Within r2SCAN+SOC, the (10-10) surface of Mg2Sc3Pd4 [P-3m1] (7.9 Å film) is found to have a work function of 3.56 eV.
A sheet of ReOF2 [C2/m] (1 layer) was studied in rVV10 (remark: doubtful), where its work function equals 7.20 eV.
the (101) Au5Zn4Ge surface [P4/mmm, No. 123] (film thickness 12.5 Å) was studied in HSE12s, where its work function equals 4.38 eV.
the (010) Ca6Pd5Ag surface [Cmmm, No. 65] (film thickness 22.3 Å) was studied in r2SCAN-L, where its work function equals 2.87 eV.